DFT results

DFT-PBEsol run on rhombohedral Mg3Ag2Al7 [#166], Si atom occupying an Al lattice site (7-fold site), 1 in 28 (remark: doubtful) finished: near-Fermi-level density of states (DOS, window half-width ≈ 0.4 eV) = 0.341 states/eV per atom
optB88-vdW run on rhombohedral Y3Pd2 [#148], Sc atom occupying an Y lattice site (10-fold site), 1 in 18 finished: near-Fermi-level density of states (DOS, window half-width ≈ 0.4 eV) = 1.024 states/eV per atom
optB88-vdW run on hexagonal Y2RhSi3 [#194], Ta atom occupying an Y lattice site (next to 12 Si), 1 in 8 finished: near-Fermi-level density of states (DOS, window half-width ≈ 0.4 eV) = 0.321 states/eV per atom
hybrid DFT (HSE06) run on Ta3As [P1], neutral As vacancy, 32-atom cell finished: near-Fermi-level density of states (DOS, window half-width ≈ 0.4 eV) = 0.479 states/eV per atom
hybrid DFT (HSE06) run on rhombohedral RhPtO2 [#166] finished: near-Fermi-level density of states (DOS, window half-width ≈ 0.4 eV) = 0.072 states/eV per atom
MS-PBEl run on monoclinic Sr2TaNb4CO8 [#5], far pair finished: near-Fermi-level density of states (DOS, window half-width ≈ 0.4 eV) = 0.184 states/eV per atom
DFT-PBEsol run on tetragonal Nb4Ru4CN3 [#107] finished: near-Fermi-level density of states (DOS, window half-width ≈ 0.4 eV) = 0.677 states/eV per atom, polycrystalline shear modulus in the Voigt-Reuss-Hill approximation = 165.3 GPa, VRH Young's modulus = 420.3 GPa, frequency of the highest optical mode at Γ in the computed cell = 695.2 cm-1, energy of mixing ΔE_mix (reference states: NbRuN and NbRuC, both in space group P4/nmm) = 1.794 meV atom⁻¹, ν (Hill average) = 0.272
optB88-vdW run on cubic Mg2ZrRh [#216], In atom occupying a Mg lattice site (next to 4 Mg and 4 Zr), 1 in 16 finished: near-Fermi-level density of states (DOS, window half-width ≈ 0.4 eV) = 0.791 states/eV per atom
DFT (LDA) run on monoclinic MoTa2AlC3 [#8] finished: near-Fermi-level density of states (DOS, window half-width ≈ 0.4 eV) = 0.379 states/eV per atom
r²SCAN+SOC run on triclinic Sn5SiGe6 [#1] finished: near-Fermi-level density of states (DOS, window half-width ≈ 0.4 eV) = 0.076 states/eV per atom
MS1 run on Sc2CoAl8 [P4/mmm], neutral C interstitial, 33-atom cell finished: near-Fermi-level density of states (DOS, window half-width ≈ 0.4 eV) = 0.298 states/eV per atom
HISS run on MoSi2-type Ti2Pd [#139], Bi atom occupying a Ti lattice site, 25% Bi finished: near-Fermi-level density of states (DOS, window half-width ≈ 0.4 eV) = 0.511 states/eV per atom
DFT-PBEsol run on Ni3In [P63/mmc], Ga substituting for In, 1 in 6 finished: near-Fermi-level density of states (DOS, window half-width ≈ 0.4 eV) = 1.158 states/eV per atom, cell spin magnetic moment = 2.91 μ_B, largest single-site spin moment (m_max) = 0.183 μ_B
r²SCAN+D3(BJ)-ATM+SOC run on PdTe2 [P-3m1], Si substituting for Pd, 1 in 9 finished: near-Fermi-level density of states (DOS, window half-width ≈ 0.4 eV) = 0.432 states/eV per atom
DFT-PBEsol run on tetragonal Sc5Si3 [#140] finished: near-Fermi-level density of states (DOS, window half-width ≈ 0.4 eV) = 1.024 states/eV per atom
rev-vdW-DF2 run on tetragonal NbRu3Co2Al4 [#99] finished: near-Fermi-level density of states (DOS, window half-width ≈ 0.4 eV) = 0.638 states/eV per atom
AM05 run on Ru3CoRh2Al6 [Cmmm] finished: near-Fermi-level density of states (DOS, window half-width ≈ 0.4 eV) = 0.515 states/eV per atom
DFT-PBEsol run on B1 indium monophosphide, W atom occupying an In lattice site, 25% W finished: near-Fermi-level density of states (DOS, window half-width ≈ 0.4 eV) = 0.579 states/eV per atom
hybrid DFT (HSE06) run on PdCu5Zn6 [C2/m], In substituting for Zn (next to 6 Cu, 2 Pd and 4 Zn), 1 in 18 (remark: doubtful: it relaxed to a cell whose proportions differ from the given one's by over 8%) finished: near-Fermi-level density of states (DOS, window half-width ≈ 0.4 eV) = 0.214 states/eV per atom
DFT (r2SCAN) run on hexagonal Zr3Ti2Pt3 [#193], neutral vacant Ti site, 32-atom cell finished: near-Fermi-level density of states (DOS, window half-width ≈ 0.4 eV) = 0.913 states/eV per atom
DFT (r2SCAN) run on CaPtSn [P31m], neutral C interstitial, 27-atom cell finished: near-Fermi-level density of states (DOS, window half-width ≈ 0.4 eV) = 0.433 states/eV per atom
hybrid DFT (HSE06) run on orthorhombic PdAu14In [#38], neutral vacant Au site (site 6 of 7), 32-atom cell finished: near-Fermi-level density of states (DOS, window half-width ≈ 0.4 eV) = 0.224 states/eV per atom
DFT (r2SCAN) run on SnSeTe [Pnma] finished: near-Fermi-level density of states (DOS, window half-width ≈ 0.4 eV) = 0.184 states/eV per atom
rVV10 run on orthorhombic Mo3VS4Se4 [#44], W atom occupying a Mo lattice site (next to 4 S and 2 Se), 1 in 6 finished: near-Fermi-level density of states (DOS, window half-width ≈ 0.4 eV) = 0.336 states/eV per atom